{"formula": "amorphous InGaZnO4 of low density (5.53 g/cm³)", "case": "O atom (bonded to 3 In and 1 Ga at 1.89 to 2.26 Å), defect-free, quenched sample 3", "xc": "r²SCAN with semicore states", "remark": "such values missed their lab check; a learned potential made the glass", "oxygen-17 quadrupolar coupling C_Q [MHz]": 2.14}